Simulation summary

the fifth transition state in the aqueous cleavage of the Si-N bond of Si(NHSiH3)(NH2)2-NHSiH3 (a cluster model of silicon nitride) by HF2⁻ with NH4⁺, 3 further explicit waters, etchant at 1 mol/L, its parts already together, associative path; at this point: H transfer / B3LYP-D4/C-PCM / internuclear distance of the scissile Si–N bond to the leaving group: 1.971 Å / abs(ν_imag): 1012 cm^-1
Sr+Hf co-substituted AlN in the zinc blende structure (cation site fractions: Sr 4.17%, Hf 4.17%), zero stress, one Al44Sr2Hf2N48 special quasirandom structure (SQS) / HSE06 on r²SCAN+rVV10 geometries (remark: not checked against measurements) / ΔE vs. wurtzite (B4): 78.6 meV per formula unit
aluminium nitride (AlN), Al-site Ga paired with a N interstitial, charge state -3 / DFT-r2SCAN / Bader atomic charge at a single N site (distance to defect centre: 1.4 Å): -2.39 e / N Bader charge averaged over 2 atoms located 1.7 Å from the center of the defect: -2.17 e / Al Bader charge averaged over 4 atoms located 2.1 Å from the center of the defect: 2.43 e / Bader atomic charge at a single N site (distance to defect centre: 2.7 Å): -2.41 e / Bader atomic charge at a single N site (distance to defect centre: 2.9 Å): -2.38 e / N Bader charge averaged over 2 atoms located 3.0 Å from the center of the defect: -2.24 e
cobalt disilicide (CoSi2) (space group Fm-3m, cubic), randomly placed Zn atoms on Co sites, c = 2.9/100 per lattice site, or 9% relative to Co sites only / r²SCAN on PBEsol geometries / N(E_F): 0.25 states/(eV atom)
Nb3B4 (space group Immm), (101) top surface, current in that plane and perpendicular to [010], single crystal with fully diffuse surfaces / r²SCAN + a Boltzmann size-effect model (remark: not checked against measurements; its bulk resistivity comes from a calculation that missed its lab check) / square-wire resistivity at 295 K and 5 nm linewidth: 35.9 uOhm cm / square-wire resistivity at 295 K and 10 nm linewidth: 23.3 uOhm cm / square-wire resistivity at 295 K and 20 nm linewidth: 17.0 uOhm cm
sinoite (disilicon dinitride oxide), Si-site Co, charge -2, spin 3/2, about C1 symmetry, nucleus: O with 1 Si at 1.56 Å and 1 Co at 1.87 Å, 1.87 Å from the atom with the most spin / PBEsol on HSE06 geometries / ¹⁷O A_iso: -14.5 MHz / A_dip(¹⁷O) (A∥ = A_iso + 2A_dip): -2.59 MHz / electric quadrupole interaction constant eQV_zz/h of O-17: -2.36 MHz / integrated spin magnetization in the atom's Voronoi volume: 0.120 electrons
polar Pca2₁ phase of HfO2 with 3.12 cat.% Be and compensating vacancies on 1.56% of O sites, on a (111) polar-phase template at +2% epitaxial strain, in its own energetically favored orientation, one Hf31BeO63 quasirandom configuration / DFT-r2SCAN (remark: not checked against measurements) / calculated band gap (counting any defect levels): 4.6 eV
indium gallium zinc oxide (InGaZnO4) (space group P2/m, monoclinic), In-site W paired with an O interstitial, cation-ordered model, 6-fold O-coordinated In site, mean neighbour distance 2.19 Å, spin moment 0 μB at charge +1 and 1 μB at charge 0, higher-energy local minimum at charge +1 / DD-r²SCAN (remark: such values missed their lab check) / Franck–Condon energy E_FC in final charge state +1, from the ground-state geometry of initial charge state 0: 1.06 eV / Huang–Rhys factor on the q = +1 potential energy surface, starting from the q = 0 structure: 28 / ħΩ (charge +1, +1/0 configuration coordinate): 33 meV / Franck–Condon energy E_FC in final charge state 0, from the ground-state geometry of initial charge state +1: 1.08 eV / Huang–Rhys factor on the q = 0 potential energy surface, starting from the q = +1 structure: 29 / ħΩ (charge 0, +1/0 configuration coordinate): 32 meV
In_Al near the a-Al2O3/bixbyite In2O3(001) interface, site in the amorphous Al2O3 film, 1.7 Å off interface 1, CN = 4 (O) / DFT-HSE06 (remark: one site in one model; shallow levels aren't counted) / thermodynamically stable charge state for all Fermi levels in the gap of bixbyite In2O3: 0.00 e
GeSe2 in the amorphous state, one He atom, at the limiting aperture of a single model cell, centered 2.21 Å from the closest atom of the undeformed glass, with a nearest contact of 2.81 Å from diffusant He to network Se / transition-state theory on r²SCAN+rVV10 (remark: not checked against measurements; a learned potential made the glass; uncertain by an order of magnitude or more; a real film may be far more permeable) / cell-specific log10 permeability (mol/(m s Pa), dilute gas, T = 25 °C): -18.7 / cell-specific log10 permeability (mol/(m s Pa), dilute gas, T = 200 °C): -16.6 / cell-specific log10 permeability (mol/(m s Pa), dilute gas, T = 400 °C): -15.5
the reaction cyclo[C(CHCH)CHCHCHCH]* → cyclo[C(CHC)CHCHCHCH]* + H* on Al-terminated Ni2Al3(10-11) / RPBE//rev-vdW-DF2 (remark: not checked against measurements) / reaction energy at infinite separation of the adsorbed species: -0.20 eV
the aqueous equilibrium [Pb(SO4)(H2O)3] + SO4²⁻ ⇌ [Pb(SO4)2(H2O)3]²⁻, ligand, in any protonation state: sulfate / PBE0-D3(BJ)/SMD//B3LYP-D4 with no outer waters (remark: the same calculation in ωB97M-V/SMD missed its lab check; the method's mean absolute error on like measurements is 10.0 log units) / log10 K_assoc at T = 25 °C: 5.7